Computed values

[PBEsol] GaAg2Mn (space group No. 123), lattice fixed to that of MnCu2Ga: DOS within ~0.4 eV of E_F = 0.372 states/eV per atom, largest local spin magnetic moment μ_spin = 2.740 Bohr magnetons
[GAM] FeS2I (space group No. 12), +4.5% (001) biaxial strain, out-of-plane dimension fixed: DOS within ~0.4 eV of E_F = 1.025 states/eV per atom, largest local spin magnetic moment μ_spin = 2.663 Bohr magnetons
[SCAN+rVV10] Al3B5N5As3 (space group P3m1): DOS within ~0.4 eV of E_F = 0.277 states/eV per atom
[PBEsol] Al4Fe2Mn (space group No. 166), pressure: 5 GPa (remark: doubtful): DOS within ~0.4 eV of E_F = 0.436 states/eV per atom, largest local spin magnetic moment μ_spin = 2.743 Bohr magnetons